## SiO2 on Si0.75Ge0.25(001) strained to Si, Ge atom (bonded to 3 Si at 2.40 to 2.55 Å; 2.0 Å from the defect's centre; 7.3 Å into the Si0.75Ge0.25 from the interface) at a Ge vacancy (charge 0; 6.3 Å into the Si0.75Ge0.25 from the interface) in a stack
PBEsol ΔSCF on HSE06 geometries results
remark: atoms' shifts narrowly missed their lab check; one small model of the interface; the alloy is an ordered stand-in; not converged with the cell's size
core-level Ge 2p binding-energy shift (relative to the same atom without the defect): -0.32 eV
initial-state part of the Ge 2p shift (relative to the same atom without the defect): -0.02 eV

## wurtzite AlN (P63mc), Ge on Al's site next to Sc on Al's site, charge -1, atom: Ge with 3 N at 1.99 Å, part of the defect
PBEsol ΔSCF on r2SCAN geometries results
remark: such values missed their lab check
core-level Ge 2p binding-energy shift (relative to Ge on Al's site at charge +1): -2.24 eV

## pseudomorphic Ge on Si(001), Ge atom (bonded to 2 Si at 2.41 to 2.57 Å and 2 Ge at 2.44 Å; 4.2 Å from the defect's centre; 0.6 Å into the Ge from the interface) at interstitial H (charge -1; 1.9 Å into the Si from the interface) in a stack
r2SCAN ΔSCF on HSE06 geometries results
remark: atoms' shifts narrowly missed their lab check; one small model of the interface
core-level Ge 2p binding-energy shift (relative to the mean line inside the Ge without the defect): -0.63 eV

## coherent Si₀.₅Ge₀.₅/Si(001) heterostructure with Si₀.₅Ge₀.₅ strained to the substrate, Ge atom (bonded to 2 Si at 2.41 to 2.53 Å and 1 Ge at 2.45 Å; 2.1 Å from the defect's centre; 6.3 Å into the Si0.5Ge0.5 from the interface) at a Ge vacancy (charge 0; 7.8 Å into the Si0.5Ge0.5 from the interface) in a stack
HSE06 ΔSCF results
remark: atoms' shifts narrowly missed their lab check; one small model of the interface
core-level Ge 2p binding-energy shift (relative to the mean line inside the Si0.5Ge0.5 without the defect): -0.11 eV

## Ge-I, Sn_Ge-Liᵢ pair, at the measured lattice, charge +1, atom: Ge with 3 Ge at 2.43 to 2.47 Å, 1 Li at 2.56 Å and 1 Sn at 2.63 Å, 2.6 Å from the defect
HSE06 ΔSCF on r2SCAN geometries results
remark: such values missed their lab check; one k-point can split like atoms by about 0.3 eV
core-level Ge 2p binding-energy shift (relative to the perfect crystal): 0.25 eV

## rutile GeO₂ (P4₂/mnm, no. 136), vanadium-for-Ge substitution, charge +1, atom: Ge with 6 O at 1.86 to 1.92 Å, 2.9 Å from the defect
r2SCAN ΔSCF results
remark: such values missed their lab check
core-level Ge 2p binding-energy shift (relative to the perfect crystal): 0.40 eV
initial-state part of the Ge 2p shift (relative to the perfect crystal): 0.48 eV
final-state (screening) part of the Ge 2p shift (relative to the perfect crystal): -0.08 eV

## beta-Ga₂O₃ (C2/m, no. 12), Ge_Ga-Mg_Ga pair, charge 0, on the Ga site with 4 O at 1.84 to 1.87 Å and the Ga site with 6 O at 1.94 to 2.07 Å, atom: Ge with 4 O at 1.74 to 1.79 Å, part of the defect
r2SCAN ΔSCF results
remark: such values missed their lab check
core-level Ge 2p binding-energy shift (relative to Ge on Ga's site at charge +1): -0.43 eV
initial-state part of the Ge 2p shift (relative to Ge on Ga's site at charge +1): -0.45 eV
final-state (screening) part of the Ge 2p shift (relative to Ge on Ga's site at charge +1): 0.02 eV